crystal; space group; system; functional; result
Be4BPS4; No. 31; Li replacing Be (LiBe); the study of a defect (r2SCAN, against HSE06's band edges, with one trapped carrier's self-interaction removed); defect formation energy at mid-gap under the most favorable growth conditions 0.56 eV
Be32NiTe32; No. 160; interstitial H (H_i); the study of a defect (r2SCAN, against HSE06's band edges); defect formation energy at mid-gap under the most favorable growth conditions 1.73 eV
Mg3AsN; No. 167; missing N atom (VN); the study of a defect (r2SCAN, against HSE06's band edges); defect formation energy at mid-gap under the most favorable growth conditions 0.66 eV
BeSe; P63mc; Ag on Be's site; the study of a defect (r2SCAN, against HSE06's band edges, with one trapped carrier's self-interaction removed); defect formation energy at mid-gap under the most favorable growth conditions 0.20 eV
Sr3YAlNb4SiO14; No. 4; interstitial H (H_i); the study of a defect (r2SCAN, against HSE06's band edges); defect formation energy at mid-gap under the most favorable growth conditions 0.40 eV
InAlSb2; I-42d; interstitial H; the study of a defect (r2SCAN+rVV10, against HSE06's band edges); defect formation energy at mid-gap under the most favorable growth conditions 1.79 eV
NaDyMgSe3; No. 14; As replacing Se (AsSe); the study of a defect (r2SCAN, against HSE06's band edges, with one trapped carrier's self-interaction removed); defect formation energy at mid-gap under the most favorable growth conditions 0.35 eV
Rb3Tl4I7; No. 146; interstitial H (H_i); the study of a defect (r2SCAN, against HSE06's band edges); "defect formation energy at mid-gap under the most favorable growth conditions 2.16 eV; defect formation energy of the +1 hydrogen interstitial at the valence band edge with respect to gaseous H2 0.59 eV"
Na2AgSb; No. 63; interstitial H (H_i); the study of a defect (r2SCAN, against HSE06's band edges); defect formation energy at mid-gap under the most favorable growth conditions 1.44 eV
Cu2CdSiTe4; No. 82; interstitial H (H_i); the study of a defect (r2SCAN, against HSE06's band edges); defect formation energy at mid-gap under the most favorable growth conditions 1.56 eV
Li5Ag3Sn4O12; No. 12; Pd replacing Ag (PdAg); the study of a defect (r2SCAN+rVV10, against HSE06's band edges); defect formation energy at mid-gap under the most favorable growth conditions 1.19 eV
Mg3CdSe4; No. 121; Li replacing Mg (LiMg); the study of a defect (r2SCAN+rVV10, against HSE06's band edges, with one trapped carrier's self-interaction removed); defect formation energy at mid-gap under the most favorable growth conditions 0.37 eV